Simulation summary

Calculations on Ga on Si's site next to interstitial C in diamond cubic Si [Fd-3m] (charge 0, spin 1/2, about C2v symmetry, nucleus: Si with 4 Si at 2.36 to 2.37 Å, 4.95 Å from the atom with the most spin, mean of 4 alike) with HSE06 hybrid DFT yield a local spin population from Voronoi analysis of 0.001 electrons and a l = 0 projected spin population in the atom's PAW sphere of 0.001 electrons. Calculations on the C-Mg pair (CO–MgSi) in alpha-quartz SiO₂ (charge -1, spin 1/2, about C1 symmetry, nucleus: Si with 3 O at 1.63 to 1.65 Å and 1 C at 1.79 Å, 1.79 Å from the atom with the most spin) with DD-PBE0 on HSE06 geometries yield a local spin population from Voronoi analysis of 0.054 electrons. With r2SCAN on HSE06 geometries, we obtain for a vacancy of O in monoclinic HfO2 [P21/c] (charge +1, spin 1/2, on the O site with 3 Hf at a mean 2.08 Å, about C1 symmetry, nucleus: Hf with 7 O at 2.04 to 2.24 Å, 6.25 Å from the atom with the most spin) a local spin population from Voronoi analysis of 0.004 electrons. Calculations on a Sb substitutional on N (SbN) in β-Si₃N₄ [P6₃/m] (charge -3, spin 1/2, on the N site with 3 Si at a mean 1.74 Å, about C1 symmetry, nucleus: Si with 2 N at 1.78 to 1.79 Å, 1 Sb at 2.39 Å and 1 Si at 2.40 Å, 2.39 Å from the atom with the most spin) with PBEsol on HSE06 geometries (remark: this charge is never the stable one) yield a local spin population from Voronoi analysis of 0.057 electrons. With DD-PBE0 on HSE06 geometries, we obtain for an O substitutional on C (OC) in β-SiC (3C polytype, charge +1, spin 1/2, about Td symmetry, nucleus: Si with 3 C at 1.84 Å and 1 O at 2.02 Å, with the most spin, mean of 4 alike) (remark: the cell is far too small for this state) a local spin population from Voronoi analysis of 0.039 electrons. With HSE06 hybrid DFT, we obtain for a Fe substitutional on Hf (FeHf) in HfZrO₄ [Pc] (polar orthorhombic phase, Hf and Zr in alternate (001) planes, charge 0, spin 3, about C1 symmetry, nucleus: Hf with 7 O at 2.02 to 2.31 Å, 4.0 Å from the atom with the most spin) (remark: a lower, rearranged state exists) a local spin population from Voronoi analysis of -0.009 electrons and a d-projected spin magnetization within the atom's PAW sphere of -0.009 electrons. With DD-PBE0 on HSE06 geometries, we obtain for the F-vacancy pair (FO–VN) in sinoite (Si₂N₂O) (charge +1, spin 1/2, about C1 symmetry, nucleus: Si with 1 O at 1.60 Å and 2 N at 1.70 to 1.73 Å, 3.2 Å from the atom with the most spin) (remark: this charge is never the stable one) a local spin population from Voronoi analysis of 0.241 electrons.